First-principles data

Crystal & Space group & Method & Single-crystal elastic constant C33 [GPa] & Single-crystal elastic constant C44 [GPa] & Poisson's ratio (Voigt–Reuss–Hill average) & Longitudinal acoustic velocity (polycrystalline average) [km/s] & Transverse acoustic velocity vT in polycrystalline form [km/s] & ΘD (elastic) [K] \\
\hline
TiCaCl₆ & R3̄, No. 148 & LDA & 57.19 & 21.79 & 0.309 & 4.520 & 2.376 & 280.3 \\